* MoTaAsP in Imm2: LAK DOS within ~0.2 eV of E_F 0.333 states/eV per atom, average band velocity magnitude at E_F 5.283 10⁵ m/s